{"formula": "the reaction Si(CH3)2(OH)* → Si(CH3)2* + OH* on W(110)", "xc": "RPBE//rev-vdW-DF2", "remark": "not checked against measurements", "ΔE_rxn (species adsorbed separately) [eV]": -0.01}
{"formula": "Ce-doped t-HfO₂ (P42/nmc, 12.5% Ce on cation sites)", "case": "relaxed lattice parameters and positions (zero stress), one Hf₂₈Ce₄O₆₄ SQS, no configurational averaging", "xc": "hybrid DFT (HSE06)", "remark": "not checked against measurements; the tetragonal cell is distorted, and is tetragonal only on average", "mean optical dielectric constant": 4.61}
{"formula": "the reaction CH3NH2* → CH3NH* + H* on Al-terminated RuAl(100)", "xc": "harmonic transition-state theory on rev-vdW-DF2", "remark": "this method missed its lab check on barriers; the program warned about an electronic state", "log10 of the forward rate coefficient in s⁻¹ at 200 °C": 4.5, "log10 of the forward rate coefficient in s⁻¹ at 300 °C": 5.9, "log10 of the forward rate coefficient in s⁻¹ at 400 °C": 7.0}
{"formula": "Ga-Zn-O in the amorphous phase (Ga:Zn at. ratio 5:1)", "case": "O atom (neighbours Ga at 1.86 Å (which has 3 O), Ga at 1.96 Å (5 O), Ga at 2.05 Å (6 O), Ga at 2.19 Å (5 O); 2.83 Å from the defect) at an O vacancy (charge +1; the missing O was bonded to 3 Ga; nearest metals Ga at 1.8 Å, Ga at 2.0 Å, Ga at 2.3 Å, Ga at 3.2 Å and Ga at 3.7 Å)", "xc": "HSE06 on r²SCAN geometries", "remark": "not checked against measurements; a learned potential made the glass; this form is never the stable one in HSE06", "A_iso(¹⁷O) [MHz]": -63.9, "smallest-magnitude ¹⁷O A-tensor principal component [MHz]": -54.5, "¹⁷O hyperfine principal value (intermediate in magnitude) [MHz]": -54.7, "largest-magnitude principal component of the oxygen-17 hyperfine interaction [MHz]": -82.4}
{"formula": "gaseous CF2ClCF2Cl", "case": "name: 1,2-dichlorotetrafluoroethane", "xc": "PBE0-D3(BJ)//ωB97X-D3(BJ)", "IE_v [eV]": 11.93}
{"formula": "Ir(111) surface with a 1/4 ML (2×2) oxygen overlayer in fcc hollow sites", "case": "surface O atom (bonded to 3 Ir, and to Si of the adsorbate; 0.2 Å above the adsorbate-free surface's top heavy atom) beside reacted SiMe3Cl (split into C3H9Si (on O) and Cl (on Ir)), 0.98 nm⁻² coverage", "xc": "r²SCAN on r²SCAN+rVV10 geometries", "remark": "other products may be lower", "Bader effective charge of oxygen in the ground state [e]": -1.23, "net Bader charge of the core-ionized oxygen atom, core-hole charge included [e]": -0.85}
{"formula": "(100)-oriented Mo₃Si surface", "sg": "Pm3̄n, #223", "case": "outer planes as cut: Mo2Si/Mo/Mo2Si/Mo at depths of 0.0/1.2/2.4/3.7 Å", "xc": "RPBE//rev-vdW-DF2", "remark": "not checked against measurements", "surface formation energy (at mid-range chemical potentials) [J/m²]": 2.17}
{"formula": "pair of neutral Si and Zn atoms in vacuum", "case": "ΔE = E_pair − ΣE_atom, lowest electronic state identified", "xc": "scalar-relativistic CCSD(T)", "remark": "not checked against measurements", "interaction energy ΔE_int at 1.8 Å [eV]": 1.422, "interaction energy ΔE_int at 2 Å [eV]": -0.066, "interaction energy ΔE_int at 2.2 Å [eV]": -0.612}
{"formula": "the aqueous cleavage of the Si-O bond of Si(OH)3-OSi(OH)3 (a cluster model of SiO2) by water", "case": "4 further explicit waters, in pure water, associative path", "xc": "ωB97M-V/SMD//B3LYP-D4", "remark": "this method missed its lab check; the change with temperature is unreliable", "largest free energy barrier at 80 °C measured from the reactants or any preceding minimum [kJ mol⁻¹]": 91.2, "log10 of the per-bond transition state theory rate in s⁻¹ at 80 °C in pure H2O": -0.6, "largest free energy barrier at 160 °C measured from the reactants or any preceding minimum [kJ mol⁻¹]": 110.4, "log10 of the per-bond transition state theory rate in s⁻¹ at 160 °C in pure H2O": -0.4}
{"formula": "amorphous SiO₂ (densified) containing one interstitial Cu atom", "case": "in the 0 charge state, mean over the most stable site of each cell", "xc": "DD-PBE0 on r²SCAN geometries", "remark": "not checked against measurements; the glass is a bond-switching model", "solution energy relative to an isolated Cu atom [eV]": 0.21}
{"formula": "gas-phase dissociative electron attachment e⁻ + AsHPh → AsPh + H⁻", "xc": "ωB97M-V//ωB97X-D3(BJ)", "remark": "not checked against measurements", "thermodynamic threshold (T = 0 K) [eV]": 2.14}
{"formula": "amorphous phase of Si₄O₅N₂", "case": "reaction Si-O + NH3 → Si-NH2 + H-O of one molecule with one Si-O bond, local geometry of one site picked for low-energy transition and final states: 1.67 Å bond from the attacked Si (3 O and 1 N ligands) to the leaving O (bound to 2 Si, 91° apart)", "xc": "r²SCAN on r²SCAN+rVV10 geometries", "remark": "the same calculation in r2SCAN+rVV10 missed its lab check on reaction energies; a learned potential made the glass; other bonds change too", "energy of the product minus that of the free molecule plus the empty glass [eV]": -0.38}
{"formula": "the gas-phase dissociation SnH2(NH2) → SnH2 + NH2", "xc": "ωB97M-V//ωB97X-D3(BJ)", "remark": "not checked against measurements", "bond dissociation energy D_0 [eV]": 2.08}
{"formula": "gas-phase reaction Al(EtCp)3 → Al(EtCp)2 + EtCp", "xc": "ωB97M(2)//PBE0-D3(BJ)", "remark": "not checked against measurements", "bond dissociation enthalpy at 298 K [kJ mol⁻¹]": 274.9}
{"formula": "clean (0001) facet of α-phase Al₂O₃", "case": "ordered monolayer of the amine C10H6F17N (R-NH2 → RNH2*, R = 1H,1H,2H,2H-perfluorodecyl)", "xc": "rev-vdW-DF2", "remark": "not checked against measurements; a small difference, which magnifies errors", "differential reaction energy per molecule from 2.04 to 2.56 molecules/nm² (negative = favorable) [eV]": -1.7, "differential reaction energy per molecule from 2.56 to 3.41 molecules/nm² (negative = favorable) [eV]": -1.9}
{"formula": "monoclinic HfO2(010) between Pt(111) electrodes", "case": "O atom (bonded to 3 Hf at 2.04 to 2.08 Å; 3.8 Å into the monoclinic HfO2(010) from the electrode's outer plane) in a stack", "xc": "r²SCAN ΔSCF", "remark": "atoms' shifts narrowly missed their lab check; one small model of the interface; the shift's zero is unsure by a few tenths of an eV", "O 1s XPS chemical shift referenced to the average binding energy of sites 3 to 5.5 Å from the metal in monoclinic HfO₂(010) [eV]": -0.31}
{"formula": "AlOCl⁺ + Cl + 2e⁻ channel in electron ionization of gaseous AlOCl₂", "xc": "ωB97M-V//ωB97X-D3(BJ)", "remark": "not checked against measurements", "thermodynamic threshold (T = 0 K) [eV]": 13.16}
{"formula": "Si", "sg": "Fd-3m", "case": "ordered alloy with Pb on 1 of 16 Si sites, neutral Si15Pb cell of symmetry F-43m, in tension along [111], other stresses relaxed", "xc": "DFT (r2SCAN)", "volume strain εV in tension at ε = 1% [%]": 0.7, "volume strain εV in tension at ε = 2.5% [%]": 1.7, "volume strain εV in tension at ε = 5% [%]": 3.4, "volume strain εV in tension at ε = 7.5% [%]": 5.2, "volume strain εV in tension at ε = 10% [%]": 7.1, "volume strain εV in tension at ε = 12.5% [%]": 9.1}
{"formula": "amorphous SiO2 with 4.1 OH per nm²", "case": "reaction O-H* + MoO2Br2 → O-MoO2Br* + HBr, 1.45 nm² cell", "xc": "HSE06-D3(BJ)//r²SCAN+rVV10", "remark": "not checked against measurements; one patch of a glass that a learned potential made; the slab has a lower form", "final-state energy with products adsorbed, relative to reactants at infinite separation [eV]": -0.28, "E(separated products) − E(separated reactants) [eV]": 0.12, "desorption energy E_des of the gas-phase product [eV]": 0.40}
{"formula": "bixbyite In₂O₃", "sg": "Ia3̄, #206", "case": "Cr-on-In substitution, at the In site with 6 O neighbors (average distance 2.18 Å), spin moment 2 μB in the +1 charge state and 3 μB in the 0 charge state, with the +1 charge state in a metastable structure", "xc": "hybrid DFT (HSE06)", "ΔQ (+1/0) [amu^½ Å]": 1.51, "largest single-atom relaxation between charge states +1 and 0 [Å]": 0.14}
{"formula": "O at the coincidence interface of Ru(0001) with Ti(0001)", "case": "one solute atom per 1.01 nm², matched at 16:13 surface cells, rotated by 13.9°, Ti strained by 2.2% and 2.2%", "xc": "DFT (r2SCAN)", "remark": "not checked against measurements; an idealized interface, with no sites tried inside the Ti; a lower structure may exist; the conductor would break within itself first", "E_seg^FS, interstitial solute from bulk Ru to the Ru fracture surface (negative = bound) [eV]": -4.36}
{"formula": "a-InGaZnO (In:Ga:Zn = 1:1:2)", "case": "O atom (bonded to 1 Ga and 2 Zn; 3.03 Å from the defect) at an O vacancy holding one H (charge +1; as H on metal; the missing O was bonded to 1 In, 1 Ga and 1 Zn; nearest metals Ga at 1.6 Å, In at 2.1 Å, Zn at 2.4 Å, Zn at 3.2 Å and Zn at 3.3 Å)", "xc": "HSE06 on r²SCAN geometries", "remark": "such values missed their lab check; a learned potential made the glass", "¹⁷O quadrupolar coupling constant C_Q [MHz]": 4.72}
{"formula": "the reaction TaBr4* → TaBr3* + Br* on Si-terminated TaSi2(10-12)", "xc": "r²SCAN+rVV10//rev-vdW-DF2", "remark": "the same calculation in rev-vdW-DF2 missed its lab check", "Ea from the adsorbed reactant [eV]": 0.03}
{"formula": "IrOF₂⁺ + F + 2e⁻ channel in electron ionization of gaseous IrOF₃", "xc": "r²SCAN-D4//ωB97X-D3(BJ)", "remark": "not checked against measurements", "thermodynamic threshold (T = 0 K) [eV]": 13.52}